- YIrAl₁₁ (space group #12): DFT (r2SCAN) states at Fermi level with spin-orbit coupling 0.39 per eV per atom, cohesive energy with spin-orbit coupling 4.15 eV/atom
- Ru₂PtGa₄ (space group #139): DFT (r2SCAN) states at Fermi level with spin-orbit coupling 0.44 per eV per atom
- Ta₂Co₅ZnB₂ (space group #127): DFT (r2SCAN) states at Fermi level with spin-orbit coupling 0.50 per eV per atom, cohesive energy with spin-orbit coupling 5.54 eV/atom
- Ba₂IrPdN (space group #123): r2SCAN+rVV10 states at Fermi level with spin-orbit coupling 0.48 per eV per atom
- YIrIn₅ (space group #123): DFT (r2SCAN) states at Fermi level with spin-orbit coupling 0.30 per eV per atom
- Ca₂Pt₂InSn₃ (space group #8): DFT (r2SCAN) states at Fermi level with spin-orbit coupling 0.31 per eV per atom
- Ta₂MoCo (space group #225): DFT (r2SCAN) states at Fermi level with spin-orbit coupling 0.58 per eV per atom
- LiMgPdSb (space group #216): DFT (r2SCAN) states at Fermi level with spin-orbit coupling 0.09 per eV per atom